Calculated properties

| Crystal | Symmetry | Case | Functional | Remark | Result |
|---|---|---|---|---|---|
| gaseous InMe(NCO) | - | name: (isocyanato)(methyl)indium | ωB97M-V without VV10//ωB97X-D3(BJ) | - | permanent dipole moment (PDM) 4.51 D |
| (101) face of alpha-cristobalite SiO₂ with 2.4 O-bound trimethylsilyl groups and 2.4 OH groups per square nanometre | - | C atom (in a molecule with no bond to the surface; bonded to H and 2 C) of intact adsorbed acetylacetone (enol), surface coverage 0.61 nm⁻² | r2SCAN ΔSCF on r2SCAN+rVV10 geometries | its lab check passed, but had no case like this; one of several forms of this termination; at best metastable, as a reacted form is lower | C 1s BE (vs. E_vac of the adsorbate-free surface, one-point calibration to experiment) 289.81 eV |
| the gas-phase reaction Zn(acac)2(PMe3) → Zn(acac)2 + PMe3 | - | acac: acetylacetonato | r2SCAN-D4//PBE0-D3(BJ) | not checked against measurements | enthalpy of bond dissociation at 298 K 45.3 kJ mol⁻¹ |
| gas-phase reaction C2H4 → CH2CH + H | - | - | ωB97M(2)//PBE0-D3(BJ) | - | ΔH_298K of reaction 464.5 kJ mol⁻¹ |
| conversion of the ring species cyclo[CCH₂CH₂CHCCH₂CH₂CH]* to cyclo[CCH₂CH₂CHCCHCH₂CH]* with release of H* onto Ir(111) | - | - | harmonic transition-state theory on RPBE//rev-vdW-DF2 | - | 200 °C forward rate constant, log10(k/s⁻¹) 9.7; 300 °C forward rate constant, log10(k/s⁻¹) 10.3; 400 °C forward rate constant, log10(k/s⁻¹) 10.7; log10 of the reverse rate coefficient in s⁻¹ per surface site at 300 °C, for unit coverages of the reacting species 6.7 |
| β-Si₃N₄(0001) surface with 6.0 NH₂ groups and 6.0 NH groups per nm² | - | etch step (*N)2SnF2 + HCl(g) → (*N)SnClF2 + *NH (HCl breaking the Sn-N back bond; once the site has reacted with 1 HF; Sn in place of the reacting Si atom; the site also has a dative bond to *NH2), 1.50 nm² supercell | rev-vdW-DF2//r2SCAN+rVV10 | not checked against measurements | energy of reaction (infinitely separated reactants to product) -0.30 eV |
| low-density non-crystalline InGaZnO₄ (mass density 5.24 g/cm³) | - | O atom (bonded to 1 In, 1 Ga and 2 Zn; 2.70 Å from the defect) at an O vacancy (charge +2; the missing O was bonded to 1 In, 1 Ga and 2 Zn; nearest metals In at 2.3 Å, Zn at 2.4 Å, Zn at 2.5 Å, Ga at 2.8 Å and Zn at 3.4 Å) | LAK on r2SCAN geometries | such values missed their lab check; a learned potential made the glass | oxygen-17 quadrupolar coupling C_Q 4.04 MHz |
| K₄Au₇Ge₂ (potassium gold germanide) | R3̄m | geometry optimized at the r²SCAN level | DFT-HSE06 | - | ρ₀λ product along a (constant mean free path approximation) 62.7 ×10⁻¹⁶ Ω m²; (ρ₀λ)_c, constant mean free path 29.9 ×10⁻¹⁶ Ω m²; resistivity × mean free path (constant MFP, based on direction-averaged conductivity) 45.9 ×10⁻¹⁶ Ω m² |
| the Zr adatom on Al-terminated L12 Al3Zr(110) | - | ideal cut, lowest-energy termination | RPBE + transition-state theory with r2SCAN vibrations | the same calculation in r2SCAN missed its lab check on pure metals' adatoms | log10 D of the defect itself, not weighted by its concentration, in cm²/s at 300 °C along [001] -10.8; log10 of the surface-layer thickness–diffusivity product for mass transport (δD, cm^3 s^-1), 100 °C, along [001], at exact stoichiometry -35.7; log10 of the surface-layer thickness–diffusivity product for mass transport (δD, cm^3 s^-1), 300 °C, along [001], at exact stoichiometry -26.4; log10 of the surface-layer thickness–diffusivity product for mass transport (δD, cm^3 s^-1), 400 °C, along [001], at exact stoichiometry -23.9 |
| BaNb₇O₉ (barium niobium oxide) | P4/mmm | geometry optimized at the r²SCAN level | r2SCAN+SOC + Boltzmann transport with a constant relaxation time | the same calculation in r2SCAN missed its lab check on Hall coefficients for a constant mean free path; so anisotropic that a polycrystal's value can lie far from the mean | weak-field ordinary Hall coefficient at 295 K with the magnetic field along the a axis 0.988 ×10⁻¹⁰ m³/C; ordinary Hall coefficient R_0 in the low-field limit (T = 295 K, H ∥ c, negative for electrons) -1.88 ×10⁻¹⁰ m³/C; 295 K ordinary Hall coeff. (low field, avg. over directions, − for electrons, + for holes) 0.031 ×10⁻¹⁰ m³/C |
| the reaction NH3* → NH2* + H* on Si-terminated NbSi2(10-12) | - | - | optB88-vdW//rev-vdW-DF2 | not checked against measurements | reaction energy E_rxn, non-interacting separate adsorbates -0.82 eV |
| the Σ13 (320)[001] symmetric tilt grain boundary in rock-salt TaC | - | - | RPBE | not checked against measurements | separation work 1.99 J m⁻² |
| amorphous oxide with a metal composition of In:Ga:Zn = 2:1:2 | - | O atom (bonded to 2 In and 2 Zn; to 2 In and 1 Zn without the defect; 3.61 Å from the defect) at interstitial H (charge -1; as H on metal; nearest metals Zn at 1.8 Å, In at 1.9 Å, Zn at 2.4 Å, In at 3.3 Å and Zn at 3.4 Å) | DFT-r2SCAN | not checked against measurements; a learned potential made the glass; usually not the lowest form at this charge; without the cell's charged background, about 0.2 eV higher per unit of positive charge; with the core hole its sign may differ | initial-state O 1s core-level binding energy shift relative to the O average in the defect-free film -0.07 eV; initial-state O 1s core-level shift (CLS) from the same atom's binding energy in the pristine structure -0.08 eV |
| amorphous In-Ga-Zn oxide (In:Ga:Zn = 1:3:6) | - | O atom (neighbours Ga at 1.87 Å (which has 4 O), Zn at 1.92 Å (3 O), Zn at 1.95 Å (4 O), Zn at 2.14 Å (4 O)), defect-free, quenched sample 2, 1 eV broadening, energy scale calibrated to ZnO's measured peak | r2SCAN with a full core hole | not checked against measurements; a learned potential made the glass | σ_peak (O K-edge absorption, 1st of 3 peaks) 1.35 Mb; oxygen K-edge photoabsorption cross section at peak 2 of 3 0.65 Mb; absolute height of the 3rd of 3 oxygen K-edge absorption peaks 0.48 Mb |
| silicon | - | substitutional Cu atom (Cu_{Si}), charge 0, spin 1/2, about Cs symmetry, nucleus: Cu with 4 Si at 2.28 to 2.37 Å, part of the defect, 2.37 Å from the atom with the most spin | r2SCAN on HSE06 geometries | transition-metal guests' couplings missed their lab check; not the lowest state that a search found; not HSE06's ground state; may be spin-contaminated; sensitive to the k-mesh; much of the isotropic part may be the PAW potential's error; rough, as it's sensitive to the k-mesh; the orbital term is left out, and may be large | copper-63 isotropic hyperfine parameter -59.6 MHz |
| gaseous GaH | - | name: gallium monohydride | r2SCAN-D4//ωB97X-D3(BJ) | not checked against measurements | adiabatic ionization potential 8.34 eV; EA_v 0.29 eV |
| bare (100)-oriented germanium surface with asymmetric dimers in a primitive (2×2) pattern | - | N atom (in C6H18HfN3; bonded to 2 C and Hf, and to Ge of the surface) of the adsorbed product of the step Hf(NMe2)4 → Hf(NMe2)3* + NMe2*, surface coverage 0.78 nm⁻² | r2SCAN+rVV10 | the product may have lower forms | N-C bond distance 1.47 Å; N-Hf bond distance 2.23 Å; N–Ge bond length to the surface 2.03 Å; z − z(top heavy atom of the adsorbate-free surface) 1.2 Å |
| clean Cu(111) compared with amorphous SiO₂ with an OH density of 4.1 nm⁻² | - | initial uptake of MoO2Br2 with no inhibitor, partial pressure of the precursor: 10 Pa | transition-state theory on optB88-vdW//r2SCAN+rVV10 (no better than guessing on published processes) | r2SCAN+rVV10 missed its lab check on sticking probabilities; first steps on ideal surfaces, not a film's selectivity; one patch of a glass that a learned potential made; the limits are for a further step that takes 1 s or no time; the slab has a lower form; this approach missed its lab check on selectivity | lower estimate of log10 of the relative uptake rate, Cu(111) vs. SiO₂, at T = 250 °C -0.7; lower estimate of log10 of the relative uptake rate, Cu(111) vs. SiO₂, at T = 400 °C -3.1; lower estimate of log10 of the relative uptake rate, Cu(111) vs. SiO₂, at T = 550 °C -4.7; upper bound on log10 of the uptake-rate ratio, Cu(111) to SiO₂, at 250 °C 5.2; upper bound on log10 of the uptake-rate ratio, Cu(111) to SiO₂, at 400 °C 5.1; upper bound on log10 of the uptake-rate ratio, Cu(111) to SiO₂, at 550 °C 5.1 |
| Ru(0001) with its terrace covered by 6.0 Cl per nm² | - | etch step *RuOCl + *Cl → RuOCl2(g) (the Ru is an adatom, and takes Cl from the terrace), surface unit cell of 1.01 nm² | rev-vdW-DF2//r2SCAN+rVV10 | not checked against measurements; a higher saddle may lie on the way; its electronic state is in doubt; the saddle may be that of another motion | energy barrier 0.25 eV |
| the reaction Al(CH3)3I* → Al(CH3)2I* + CH3* on Al-terminated γ-TiAl(110) | - | - | harmonic transition-state theory on optB88-vdW//rev-vdW-DF2 | the same calculation in rev-vdW-DF2 missed its lab check on barriers; only an estimate, as no saddle converged; a reactant or product has no intact minimum; further bonds break past the saddle | 200 °C forward rate constant, log10(k/s⁻¹) 8.8; 300 °C forward rate constant, log10(k/s⁻¹) 9.6; 400 °C forward rate constant, log10(k/s⁻¹) 10.1 |
| the gas-phase dissociation tBuNH2 → (CH3)2CNH2 + CH3 | - | parent molecule: tert-butylamine | PBE0-D3(BJ)//ωB97X-D3(BJ) | not checked against measurements | BDE(0 K) 3.25 eV |
| amorphous Al₂O₃ with 7.2 OH/nm² | - | reaction [C2F3O2]* + Mo(CO)6 → [C2F3O2]Mo(CO)5* + CO at a full inhibitor layer of CF3COOH (bound by CF3COOH + OH* → C2O2F3* + H2O; 3.6 per nm²), less one molecule per cell,, lateral cell area 1.11 nm², under 10 Pa of gas | transition-state theory on rev-vdW-DF2//r2SCAN+rVV10 | not checked against measurements; one patch of a glass that a learned potential made; the slab has a lower form; with estimated vibrations | log10 of the net rate per site in s⁻¹ at 150 °C, ignoring competing reactions -9.5; log10 of the net rate per site in s⁻¹ at 250 °C, ignoring competing reactions -7.7; log10 of the net rate per site in s⁻¹ at 350 °C, ignoring competing reactions -6.4 |
| lanthanum disilicide | I4₁/amd | 0.2 at% La above stoichiometry | PBEsol + transition-state theory with r2SCAN vibrations | the same calculation in r2SCAN missed its lab check on diffusion in compounds; leaves out a mechanism that could be faster; a lower path may exist | E_a(D_f.u., ∥ c, 300 °C) for net transport of whole formula units, non-tracer 3.13 eV; base-10 logarithm of the formula-unit diffusion coefficient for net, non-tracer transport parallel to c, in cm²/s, at 100 °C -48.4; base-10 logarithm of the formula-unit diffusion coefficient for net, non-tracer transport parallel to c, in cm²/s, at 300 °C -33.7; base-10 logarithm of the formula-unit diffusion coefficient for net, non-tracer transport parallel to c, in cm²/s, at 400 °C -29.6 |
| amorphous oxide with a metal composition of In:Ga:Zn = 2:1:1 | - | O atom (bonded to 1 In, 1 Ga and 2 Zn at 1.87 to 2.09 Å), pristine, quenched model 4 | HSE06 on r2SCAN geometries | such values missed their lab check; a learned potential made the glass | oxygen-17 quadrupolar coupling C_Q 3.82 MHz |
| gas-phase reaction InEtCl2 → InHCl2 + C2H4 | - | - | PBE0-D3(BJ) | - | imaginary frequency of the transition state (absolute value) 974 1/cm; transition-state C-H bond length (bond being broken) 1.687 Å; transition-state In-C bond length (bond being broken) 2.286 Å; transition-state In-H bond length (bond being formed) 1.859 Å |
| gas-phase reaction Al(OEt)3 + H2O → Al(OH)(OEt)2 + EtOH | - | - | transition-state theory on r2SCAN-D4//PBE0-D3(BJ) | not checked against measurements; the saddle lies below the separated products; the reactants first form a complex; the barrier from the reactants' complex may be much higher; at the collision or kT/h limit | log10 of the pseudo-first-order rate constant in s⁻¹ at 100 Pa of co-reactant and 400 °C 6.9 |
| initially clean bixbyite In₂O₃(111) after adsorption of 10.1 HF/nm² | - | removal of one surface atom as InF3(g), surface unit cell of 1.78 nm² | HSE06//r2SCAN+rVV10 | not checked against measurements; a rebuilt layer, which a real surface needn't reach; an upper bound | ΔE_rem (minimum over sites found, any ligands supplied by the surface) 3.01 eV |
| wurtzite-structure GaN | - | (0001)-oriented film at -3% epitaxial strain, biaxial, uniform switching through the hexagonal layered (h-BN-type) phase | DFT-r2SCAN | not checked against measurements | energy barrier to polarisation reversal, ΔE_b 693.8 meV per formula unit |
| the (-221) twin boundary in monoclinic HfO2 | - | - | DFT-PBEsol | not checked against measurements; may depend on the cell's size | separation work 1.44 J m⁻² |
| the 180° domain wall on (010) in polar orthorhombic (Pca21) ZrO2 | - | with the tetragonal pattern reversed and the polar layers in register, which is locally Pbca, at -1% biaxial strain across the polar axis | DFT-PBEsol | not checked against measurements | domain wall energy -34 mJ/m²; domain-wall propagation barrier for one step of the whole wall, O crossing the cation plane 175.8 mJ/m²; change in polarization across the wall, with oxygen crossing the cation plane 131.0 μC/cm2 |
| displacement of 2 H₂O from [Mn(H₂O)₆]²⁺(aq) by C₂H₈N₂(aq) to form [Mn(C₂H₈N₂)(H₂O)₄]²⁺(aq) | - | ligand, in any protonation state: ethylenediamine | LC-ωPBE-D3(BJ)/SMD//B3LYP-D4 with no outer waters | the same calculation in ωB97M-V/SMD missed its lab check; the method's mean absolute error on like measurements is 8.8 log units | common logarithm of the equilibrium binding constant at 25 °C 10.9 |
| aqueous cleavage of the Si-Sb bond of SiH2(OH)-SbH2 (a cluster model of antimony-doped silicon) by HF2⁻ | - | extra explicit waters: 3, etchant: 1 M, mechanism: associative | ωB97M-V/SMD//B3LYP-D4 | this method missed its lab check; the vibrations don't confirm a saddle | maximum Gibbs energy rise from the reactants or any minimum to a later transition state at 25 °C 47.9 kJ mol⁻¹; log10 of the Eyring rate constant per bond (s⁻¹) at 25 °C and 1 M etchant 4.4; per-bond log_10(k_TST/L mol⁻¹ s⁻¹) at 25 °C in the dilute limit 4.4 |